First-principles data

## rutile stannic oxide (space group No. 136), In_Sn-Sb_Sn complex, charge +1, spin 1/2, about Cs symmetry, nucleus: Sn with 6 O at 2.01 to 2.17 Å, 2.17 Å from the atom with the most spin
r2SCAN on HSE06 geometries results
remark: the isotropic part lacks core polarization
isotropic ¹¹⁹Sn hyperfine coupling a: 120 MHz
axial ¹¹⁹Sn hyperfine coupling b (A∥ = a + 2b): 4.84 MHz